| Crystal | Symmetry | System | Theory | C<sub>Q</sub>(¹⁷O) [MHz] | net unpaired spin inside the atomic Voronoi polyhedron [electrons] |
|---|---|---|---|---|---|
| monoclinic HfO2 | P21/c | Nb on Hf's site next to Y on Hf's site, charge +1, spin 1/2, about C1 symmetry, nucleus: O with 2 Hf at 2.14 to 2.16 Å and 1 Y at 2.37 Å, with the most spin | r²SCAN on HSE06 geometries | -11.5 | 0.650 |
| α-Al2O3 | R-3c | Cr on Al's site, charge -2, spin 5/2, about C3 symmetry, nucleus: O with 4 Al at 1.86 to 1.98 Å, 2.99 Å from the atom with the most spin, mean of 3 alike | r²SCAN on HSE06 geometries | 2.17 | 0.033 |